Simulation summary

Y3AgSiS7 in No. 173 by r2SCAN meta-GGA => vibrational free energy (50 K) 40 meV/atom, vibrational free energy (100 K) 37 meV/atom, vibrational free energy (200 K) 22 meV/atom, vibrational free energy (298 K) -4 meV/atom, vibrational free energy (600 K) -123 meV/atom, vibrational free energy (1000 K) -340 meV/atom
KGdTe2 in No. 166 by r2SCAN+rVV10 => vibrational free energy (50 K) 17 meV/atom, vibrational free energy (100 K) 10 meV/atom, vibrational free energy (200 K) -20 meV/atom, vibrational free energy (298 K) -61 meV/atom, vibrational free energy (600 K) -232 meV/atom, vibrational free energy (1000 K) -520 meV/atom
Ag2MgGeSe4 in No. 82 by r2SCAN+rVV10 => vibrational free energy (50 K) 26 meV/atom, vibrational free energy (100 K) 19 meV/atom, vibrational free energy (200 K) -8 meV/atom, vibrational free energy (298 K) -45 meV/atom, vibrational free energy (600 K) -202 meV/atom, vibrational free energy (1000 K) -470 meV/atom
SrPdP in No. 194 by r2SCAN meta-GGA => vibrational free energy (50 K) 28 meV/atom, vibrational free energy (100 K) 23 meV/atom, vibrational free energy (200 K) 1 meV/atom, vibrational free energy (298 K) -32 meV/atom, vibrational free energy (600 K) -176 meV/atom, vibrational free energy (1000 K) -426 meV/atom